At the RPBE level, hexagonal niobium tungsten aluminum carbide (NbWAlC) in P63mc, No. 186 shows a theoretical energy gap of 0.00 eV.

According to SCAN, hexagonal tantalum lead sulfide (TaPbS2) in P63/mmc, No. 194 (remark: doubtful) has an electronic DOS in a window of about ±0.4 eV centered on the Fermi energy of 0.329 states/eV per atom.